DFT results

crystal, symmetry, case, method, remark, surface energy [J/m²]
hexagonal K3Bi, "P63/mmc, hexagonal", "(0001)-oriented surface, thickness t = 21.7 Å", HSE, -, 0.18
scandium manganese germanide (ScMnGe), "I4/mmm, tetragonal", "(001)-oriented surface, thickness t = 6.7 Å", DFT-LDA, doubtful: it includes the strain energy of another functional's geometry, 1.01